First-principles data

Crystal	Symmetry	Functional	Remark	Density [g/cm³]	Mean distance to the nearest neighbour [Å]	Lattice constant a [Å]	Mean distance from As to its 8 nearest neighbours [Å]	measured
chromium arsenide Cr2As	Fm-3m, no. 225	PBEsol	not the ground state	6.743	2.428	5.607	2.428	Cr2As (P4/nmm): density = 7.04 g/cm³